First-principles data

[r2SCAN on r2SCAN+rVV10 geometries] α-cristobalite SiO2 (101) with silanol number αOH = 4.9 nm⁻² (single silanols), C atom (in C6H18ClInSbSi2; bonded to 3 H and Si; one of 6 alike) of the adsorbed product of the step O-InCl2* + Sb(SiMe3)3 → O-InCl(Sb(SiMe3)2)* + SiMe3Cl (earlier: InCl3 monomer binds at O-H and loses Cl as HCl), surface coverage 0.61 nm⁻² (remark: the product may have lower forms; less sure, as electrons probably drifted into a level that the hole pulls down): Bader charge on C in the core-hole state, including the charge of the hole = -1.40 e, extra electrons in the adsorbate's Bader volumes with the core hole relative to the ground state (overestimate of charge transfer) = 0.09
[LAK on r2SCAN geometries] amorphous In-Ga-Zn-O (In:Ga:Zn = 3:2:1), In atom (bonded to 5 O; 3.70 Å from the defect) at an O vacancy holding one H (charge -1; as H on metal; the missing O was bonded to 1 In, 1 Ga and 2 Zn; nearest metals Ga at 1.8 Å, Zn at 1.8 Å, In at 2.4 Å, Zn at 2.4 Å and Ga at 2.6 Å) (remark: such values missed their lab check, which had only other elements; a learned potential made the glass; it may ionize in a larger cell; metals trap two of the electrons, and in HSE06 such forms are almost never as stable as charge +1): ¹¹⁵In quadrupole coupling C_Q (eQV_zz/h) = 125 MHz
[PBEsol on r2SCAN geometries] nickel disilicide (space group Fm-3m), zinc in an interstitial position (remark: not checked against measurements; it pushes an atom of Si off its site): dissolution energy of Zn, referenced to bulk Zn = 3.34 eV
[RPBE on r2SCAN geometries] hafnium(IV) carbide (space group Fm-3m), substitutional antimony on the hafnium site (remark: not checked against measurements): dissolution energy of Sb with elemental bulk Sb and Hf as reference states = 6.64 eV
[HSE06 ΔSCF on r2SCAN+rVV10 geometries] hydroxylated rutile SnO2(110) with terminal OH groups at 4.7 per nm² and bridging OH groups at 4.7 per nm², surface O atom (bonded to H and Sn, and to Al of the adsorbate; donating an H bond to O; 0.1 Å above the adsorbate-free surface's top heavy atom) beside the adsorbed product of the step O-H* + AlMe3 → O-AlMe2* + CH4, surface coverage 0.78 nm⁻² (remark: its lab check passed, but had no case like this; the product may have lower forms): O 1s core-level binding energy (CLBE, from the surface's pre-adsorption vacuum level, aligned to one measured peak) = 537.50 eV, O 1s core-level shift with respect to the substrate line = 1.47 eV
[RPBE//r2SCAN+rVV10] β-Si3N4(10-10) with 4.5 NH2 and 4.5 NH per nm², after replacing 0.8 NH2 per nm² by Br, reaction NH2(surface) + HBr(g) → Br(surface) + NH3(g), 1.32 nm² cell (remark: not checked against measurements): mean energy of reaction for building up this coverage from zero = -0.20 eV
[DD-RSH-CAM] gallium monophosphide, substitutional iridium on the gallium site: ZPL energy for hole capture by the -1 charge state = 1.42 eV, reorganisation energy λ for hole capture by a centre of charge -1 = 0.19 eV, mean energy of the phonons coupled to hole capture by a centre of charge -1 = 30 meV, lower bound on the Huang–Rhys factor S for hole capture in charge state -1 = 6.4, classical barrier height Eb for nonradiative h⁺ capture at q = -1 = 1.96 eV, vertical emission energy for radiative hole capture by the -1 state = 1.23 eV
[ωB97X-D3(BJ)] gaseous AsH(NEt2)2⁻, doublet, anion of: bis(diethylamino)arsine (remark: the ion is at best metastable): charge on the As atom from Hirshfeld population analysis (HPA) = -0.03 e, Hirshfeld charge on the terminal H atom bonded to the central As = -0.05 e, Hirshfeld charge on each diethylamido ligand = -0.46 e, Hirshfeld spin population on the As atom = 0.56, Hirshfeld spin population on the terminal H atom bonded to the central As = 0.01, Hirshfeld spin population on each diethylamido ligand = 0.21